- isolated neutral Ge–Pb atom pair, lowest-lying state found, unrestricted orbitals: scalar-relativistic ωB97M-V (remark: unlike r2SCAN's) 2M_S at R = 0.4 Å 2, 2M_S at R = 0.45 Å 2
- gas-phase dissociative electron attachment e⁻ + SiMe(vinyl) → Si(vinyl) + CH3⁻: PBE0-D3(BJ)//ωB97X-D3(BJ) (remark: not checked against measurements) thermochemical onset at 0 K 3.11 eV
- bare W(110), reaction HfCp(NMe2)3 → C11H22HfN3* + H* (by C-H scission; HfCp(NMe2)3 = (cyclopentadienyl)tris(dimethylamido)hafnium) at a full inhibitor layer of hexanethiol (bound by HexSH → C6H13S* + ½ H2; 6.1 per nm²), 1.48 nm² cell, gas at 10 Pa: transition-state theory on r²SCAN+rVV10 (remark: not checked against measurements; from a constrained structure, not a true saddle; other bonds change too; the final products' energy is unknown; the inhibitors move aside, over an unknown barrier; with estimated vibrations) log10 of net reaction events per site per second at 150 °C, disregarding competing reactions -135.9, log10 of net reaction events per site per second at 250 °C, disregarding competing reactions -111.3, log10 of net reaction events per site per second at 350 °C, disregarding competing reactions -94.5
- non-polar orthorhombic (Pbcn) Hf0.5Zr0.5O2 with W on 12.5% of the cation sites and compensating vacancies on 6.25% of the cation sites, stress-free, one quasi-random Zr14Hf12W4O64 cell: PBEsol (remark: not checked against measurements; the polar phase is strongly distorted) energy above the polar orthorhombic phase (Pca2_1) -7.3 meV per formula unit
- YF3(010) slab, reaction YH2* + F* → Y vacancy + YH2F(g) at a top Y atom (originally bonded to 8 F), 1.66 nm² surface cell: rev-vdW-DF2//r²SCAN+rVV10 (remark: not checked against measurements) etch product desorption energy 5.82 eV
- Ir2Zn11 in I-43m: rev-vdW-DF2 phonon cutoff frequency ν_max, excluding LO–TO splitting 236 cm-1, E_ZPE 0.024 eV atom⁻¹, phonon entropy at 298 K per mole of formula units 512.7 J/(mol K)
- gaseous SiH2(NEt2)2⁺, doublet, cation of: bis(diethylamino)silane (BDEAS): ωB97X-D3(BJ) lowest Hirshfeld spin population on one diethylamido ligand 0.04, highest Hirshfeld spin population on one diethylamido ligand 0.91
- amorphous SiO2 surface with an OH density of 4.1 nm⁻², full inhibitor layer of (dimethylamino)dimethyl(3,3,3-trifluoropropyl)silane (bound by SiMe2(C2H4CF3)(NMe2) + H* → SiC5H10F3* + C2H7N), 1.45 nm² slab cell, inhibitor loading 2.1 molecules/nm²: r²SCAN+rVV10 (remark: one patch of a glass that a learned potential made; the slab has a lower form) energy of the highest occupied electronic state of the slab with respect to the vacuum level -7.45 eV, slab CBM vs. vacuum -1.72 eV